Nb2Te3O11 in P21212, (010) surface, ending in O over Te
functional: DFT (r2SCAN)
computed gap at face: 2.68 eV

patrónite (VS4), (10-1) surface plane, top layer S (out of 3 S), then 2 S (out of 3 S) and S
functional: r²SCAN+rVV10
computed gap at face: 1.37 eV

Ba3Ga2N4 (111) surface in Pnna, No. 52, top layer Ga, then Ba
functional: DFT (r2SCAN)
computed gap at face: 0.92 eV

MnSe in P63mc, (10-10) surface, ending in MnSe over MnSe
functional: DFT (r2SCAN)
computed gap at face: 1.81 eV

KVO3 in Pbcm, (100) surface, ending in K over O
functional: DFT (r2SCAN)
computed gap at face: 3.12 eV

cubic Ba2YTaO6 (110) surface, top layer 2 O, then Ba2YTaO2
functional: DFT (r2SCAN)
computed gap at face: 2.86 eV

YScO3 in Pnma, (121) surface, ending in O over 2 O, O and O
functional: DFT (r2SCAN)
computed gap at face: 4.53 eV

Ba2Cu2O5 (100) surface in Pna21, No. 33, top layer O (out of BaO), then Cu, Ba (out of BaO) and O
functional: DFT (r2SCAN)
computed gap at face: 0.75 eV

BS2 (100) surface in P21/c, No. 14, top layer S, then 2 S
functional: r²SCAN+rVV10
computed gap at face: 2.62 eV

Ca3As2 in P-3m1, (10-10) surface, ending in half a plane of Ca over CaAs
functional: r²SCAN+rVV10
computed gap at face: 0.99 eV

ordered Mg0.8Cd0.2S (100) surface in I-4m2, No. 119, top layer Mg4CdS5, then Mg4CdS5
functional: DFT (r2SCAN)
computed gap at face: 2.97 eV

AgPtF6 (10-1) surface in P-1, No. 2, top layer half a plane of F, then F
functional: DFT (r2SCAN)
computed gap at face: 0.00 eV

SrFeF5 (001) surface in P21/c, No. 14, top layer F, then F and F
functional: r²SCAN+U
computed gap at face: 3.72 eV

AgZnPS4 (110) surface in Pna21, No. 33, top layer S, then AgS
functional: DFT (r2SCAN)
computed gap at face: 1.92 eV

CsYMo2O8 (10-1) surface in P2/c, No. 13, top layer half a plane of O, then O
functional: DFT (r2SCAN)
computed gap at face: 3.76 eV

Mg(ClO4)2 (011) surface in P21/c, No. 14, top layer O, then half a plane of O, Cl and 2 O
functional: DFT (r2SCAN)
computed gap at face: 5.37 eV